Formula; Space group; Functional; Result
Ba2LuFeO6; Fm-3m, #225; HSE06; theoretical least direct gap 2.31 eV
monoclinic celsian barium aluminosilicate; -; HSE06; "theoretical least direct gap 6.67 eV; theoretical band gap with spin-orbit coupling 6.65 eV"
FeO (iron(II) oxide); C2/c, #15; HSE06; theoretical least direct gap 2.26 eV
CuAl2(P2O7)2; P21/c, #14; r2SCAN; theoretical least direct gap 1.99 eV